At the r2SCAN+rVV10, for its lowest face level, Sr3Ag5 (space group R-3m) shows a γ_s of 0.33 J m⁻² and an electron work function of 2.66 eV.
At the band alignment in G0W0 (on r2SCAN's bands) level, a (10-1) slab of InNbMoO7 (space group P21/m) shows a quasiparticle ionisation energy (IE) from G_0W_0 of 9.54 eV and an EA (G0W0, most stable surface) of 5.82 eV.
According to r2SCAN, CrFe2Pt4 (space group P4/mmm) (remark: the magnetic order is undecided) has a site magnetic moment (max.) of 3.35 μ_B, a magnetic polarization J of 0.00 T, an abs(P(E_F)) of 0.00 % and an energy change from FM to the most stable non-FM ordering of -119 meV per magnetic atom.
According to r2SCAN, Li5Zn2GaN4 (space group I-4) has a V/N of 9.4 Å^3/atom.
At the r2SCAN level, a (001) slab of Zr3Si2AsSe3 (space group Pmmn) shows a work function of 4.76 eV.
According to r2SCAN, a neutral Be vacancy defect in BeCN2 (space group Pnma) has a total magnetic moment difference (cell with one vacancy minus perfect cell) of 2 μ_B.
As measured, W2O5 (phase not stated) has a formation enthalpy of -1419.2 kJ/mol. According to r2SCAN+U, W2O5 (space group P2/m) has a heat of formation of -2.08 eV atom⁻¹.
At the RPBE level, a (114) slab of Mg8ZrHg7 (space group Pmm2) shows a ΔE_H (RPBE) of -0.28 eV.
At the RPBE level, the (100) surface of Th4CN3 (space group Pm-3m) shows a ΔE_H (RPBE) of -0.30 eV.
At the LDA level, TiNb10VB24 (space group P-6m2) (compare: mixture) shows a LDA equilibrium volume of 8.76 Å^3/atom, an E_form calculated within the LDA of -0.812 eV atom⁻¹ and a largest magnetic moment on any atom from DFT-LDA of 0.00 μ_B.
According to r2SCAN+rVV10, the (02-21) surface of LaTaC2 (space group R-3m) has a surface formation energy of 1.41 J m⁻².
At the HSE06+D3 level, ZnAlAsSe (space group R3m) shows a V/N of 22.1 Å^3/atom.